Calculated properties

Al2CTe [R3m], (11-20) surface, 7.2 Å film by DFT (PBEsol) -> ionization potential 4.72 eV